DFT results

Task: estimate the r²SCAN on r²SCAN+rVV10 geometries result for a C atom (bonded to 2 H, C and S) of intact adsorbed EtSH on dried amorphous SiO2, with strained, exposed Si and 1.4 free OH per nm² (coverage 0.69 per nm²) (remark: one small patch, and a learned potential made the glass; the surface is metastable, as it has a lower form; at best metastable, as a reacted form is lower).
Answer: Q_Bader of C (ground state) -0.10 e, Bader charge of C with the core hole (hole charge included) -1.09 e and change in adsorbate Bader electron population from the ground state to the core-hole state (overestimates electron transfer) 0.14

Task: estimate the r²SCAN on r²SCAN+rVV10 geometries result for a C atom (in C2H6Al; bonded to 3 H and Al; one of 2 alike) of reacted AlMe3 (split into C2H6Al (on Ge) and CH3 (on Ge)) on clean Ge(100)-p(2×2) with buckled dimers (coverage = 0.78/nm2) (remark: other products may be lower).
Answer: Q_Bader of C (ground state) -0.75 e, Bader charge of C with the core hole (hole charge included) -1.41 e, change in adsorbate Bader electron population from the ground state to the core-hole state (overestimates electron transfer) 0.25 and spread of the C 1s initial-state shifts across like atoms (highest minus lowest) 0.07 eV

Q: What does r²SCAN on r²SCAN+rVV10 geometries give for a C atom (in C5H13O2Si; bonded to 2 H, C and Si) of the adsorbed product of the step O-H* + Si(nPr)(OMe)3 → O-Si(nPr)(OMe)2* + MeOH on surface-hydroxylated m-HfO2(-111) (2.3 OH_t and 2.3 OH_br per nm²) (coverage = 0.76/nm2) (remark: the product may have lower forms)?
A: The Q_Bader of C (ground state) is -0.64 e, the Bader charge of C with the core hole (hole charge included) is -1.34 e and the change in adsorbate Bader electron population from the ground state to the core-hole state (overestimates electron transfer) is 0.15.

Q: What does r²SCAN on r²SCAN+rVV10 geometries give for a C atom (bonded to H, C and N; C-C 1.36 Å, C-N 1.38 Å) of intact adsorbed imidazole on Ru(0001), with a quarter layer of O in hcp hollows (2×2) (coverage 0.99 per nm²)?
A: The Q_Bader of C (ground state) is 0.56 e, the Bader charge of C with the core hole (hole charge included) is -0.81 e and the change in adsorbate Bader electron population from the ground state to the core-hole state (overestimates electron transfer) is 0.54.